Simulation summary

## TiW (#221)
r2SCAN meta-GGA results
calculated density: 12.14 g/cc
cohesion energy: 6.19 eV/atom
N(EF): 1.713 per eV per atom

## RbHfReN4(0001) surface (#166)
r2SCAN+rVV10 results
VBM depth below vacuum: 3.83 eV